{"formula": "Bi2MnTe4", "case": "Sn substituting for Bi (Sn_Bi) in a sheet, with 12.5% tin", "xc": "r2SCAN", "distance between the outermost atomic planes [angstrom]": 10.91, "average distance from the impurity site to the 6 nearest atoms [angstrom]": 3.133, "relative change in area per atom [%]": -0.848}
{"formula": "GaTe", "case": "neutral Te-on-Ga antisite in a sheet, 36-atom cell", "xc": "PBEsol", "distance between the outermost atomic planes [angstrom]": 5.825, "average outward displacement of the defect's nearest neighbors [angstrom]": 0.262, "maximum host-atom displacement Δr_max [angstrom]": 0.893}
{"formula": "trigonal CdH2O2", "sg": "P-3m1, no. 164", "case": "2D sheet, 1L", "xc": "r2SCAN+rVV10", "distance between the outermost atomic planes [angstrom]": 4.150, "a [angstrom]": 3.504}
{"formula": "W2NbS6", "case": "neutral S vacancy (V_S) (next to 1 Nb and 2 W) in a sheet, supercell size: 27 atoms", "xc": "r2SCAN", "distance between the outermost atomic planes [angstrom]": 3.175, "average outward displacement of the defect's nearest neighbors [angstrom]": 0.137, "maximum host-atom displacement Δr_max [angstrom]": 0.422}
{"formula": "trigonal H2ZnO2", "sg": "P-3m1, no. 164", "case": "2D sheet, 1L", "xc": "r2SCAN+D3(BJ)", "distance between the outermost atomic planes [angstrom]": 3.975, "a [angstrom]": 3.166}
{"formula": "BiSbTe3", "case": "neutral Bi-on-Te antisite defect (Bi_Te) (next to 2 Bi and 1 Sb) in a sheet, supercell size: 20 atoms", "xc": "PBE", "distance between the outermost atomic planes [angstrom]": 7.697, "average outward displacement of the defect's nearest neighbors [angstrom]": -0.088, "maximum host-atom displacement Δr_max [angstrom]": 0.114}
{"formula": "HfSeTe", "case": "neutral Hf vacancy (V_Hf) in a sheet, +4.8% in-plane biaxial strain, 36-atom supercell", "xc": "PBE", "distance between the outermost atomic planes [angstrom]": 3.262, "average outward displacement of the defect's nearest neighbors [angstrom]": 0.231, "maximum host-atom displacement Δr_max [angstrom]": 0.413}
{"formula": "WSSe", "case": "neutral Se-on-S antisite defect (Se_S) in a sheet, supercell size: 36 atoms", "xc": "PBE", "distance between the outermost atomic planes [angstrom]": 3.451, "average outward displacement of the defect's nearest neighbors [angstrom]": 0.008, "maximum host-atom displacement Δr_max [angstrom]": 0.049}
{"formula": "BiSbSeTe2", "case": "neutral Sb vacancy (next to 2 Se and 4 Te) in a sheet, 20-atom cell", "xc": "PBE", "distance between the outermost atomic planes [angstrom]": 7.479, "average outward displacement of the defect's nearest neighbors [angstrom]": -0.037, "maximum host-atom displacement Δr_max [angstrom]": 1.287}
{"formula": "SnSe2", "case": "Bi substituting for Sn in a sheet, 14.3% Bi", "xc": "PBE", "distance between the outermost atomic planes [angstrom]": 3.265, "average distance from the impurity site to the 6 nearest atoms [angstrom]": 2.879, "relative change in area per atom [%]": 1.378}
{"formula": "GeBiSbSe4", "case": "neutral Se-on-Sb antisite defect (Se_Sb) in a sheet, supercell size: 28 atoms", "xc": "rev-vdW-DF2", "distance between the outermost atomic planes [angstrom]": 10.61, "average outward displacement of the defect's nearest neighbors [angstrom]": 0.087, "maximum host-atom displacement Δr_max [angstrom]": 0.263}
{"formula": "SrH4O3", "sg": "Pmc21", "case": "sheet, 2 layers", "xc": "PBE+D3(BJ)", "distance between the outermost atomic planes [angstrom]": 12.25, "average interlayer spacing [angstrom]": 5.875}